Ca2AgGa [Amm2]; PBEsol; length of lattice vector a: 4.539 Å; cell parameter along the b axis: 4.072 Å; length of lattice vector c: 11.13 Å; density: 4.162 g cm⁻³; average nearest-neighbour interatomic distance: 2.896 Å; shortest nearest-neighbor distance: 2.691 Å
BiScSTe2, sheet; r2SCAN; length of lattice vector a: 4.117 Å; thickness excluding van der Waals radii: 6.813 Å
Ta2Nb3N5 [C2], As substituting for N (site 1 of 3), 6.67% As; r2SCAN; length of lattice vector a: 10.71 Å; cell parameter along the b axis: 5.175 Å; length of lattice vector c: 4.180 Å; doped-site bond distance d_avg, averaged over the 6 nearest neighbours: 2.394 Å; lattice volume change on a per-atom basis: 4.239 %
CuAu6 [R-3m]; PBE; length of lattice vector a: 2.905 Å; length of lattice vector c: 49.51 Å; density: 17.15 g cm⁻³; average nearest-neighbour interatomic distance: 2.814 Å; shortest nearest-neighbor distance: 2.693 Å
Mo4S6SeTe [Pm], point defect Br_S (site 5 of 6), 1-in-12 replacement; PBE+D3(BJ); length of lattice vector a: 5.567 Å; cell parameter along the b axis: 3.218 Å; length of lattice vector c: 12.46 Å; doped-site bond distance d_avg, averaged over the 3 nearest neighbours: 2.644 Å; lattice volume change on a per-atom basis: 1.358 %
W [Im-3m]; PBEsol; length of lattice vector a: 3.155 Å; vs lab value: a = 3.165 Å (cubic, 293 K, asymmetric X-ray film method)
Se [P3_121], point defect S_Se, 1-in-27 replacement; PBE+D3(BJ); length of lattice vector a: 4.145 Å; length of lattice vector c: 5.093 Å; doped-site bond distance d_avg, averaged over the 2 nearest neighbours: 2.273 Å; lattice volume change on a per-atom basis: -0.201 %
GeSi2N4 [Pm], Sb substituting for Si (site 3 of 4), 8.33% Sb; PBE; length of lattice vector a: 7.855 Å; cell parameter along the b axis: 3.038 Å; length of lattice vector c: 7.902 Å; doped-site bond distance d_avg, averaged over the 4 nearest neighbours: 2.075 Å; lattice volume change on a per-atom basis: 3.107 %
InBiSe3 [R3m]; PBE+D3(BJ); length of lattice vector a: 4.058 Å; length of lattice vector c: 27.99 Å; density: 6.998 g cm⁻³; average nearest-neighbour interatomic distance: 2.797 Å; average layer-to-layer distance: 9.329 Å
ZnS [R3m], point defect Se_S (site 1 of 4), 1-in-16 replacement; PBE; length of lattice vector a: 3.861 Å; length of lattice vector c: 37.91 Å; doped-site bond distance d_avg, averaged over the 4 nearest neighbours: 2.445 Å; lattice volume change on a per-atom basis: 1.096 %
dhcp Al [P6_3/mmc], point defect B_Al (site 2 of 2), 1-in-36 replacement; PBE; length of lattice vector a: 2.850 Å; length of lattice vector c: 9.442 Å; doped-site bond distance d_avg, averaged over the 12 nearest neighbours: 2.891 Å; lattice volume change on a per-atom basis: -0.348 %
ordered ZnS0.5Se0.5 [P6_3mc]; PBE; length of lattice vector a: 3.953 Å; length of lattice vector c: 12.95 Å